{"formula": "Sb2Se2Te", "sg": "R-3m", "xc": "HSE03", "computed electronic band gap [eV]": 0.62}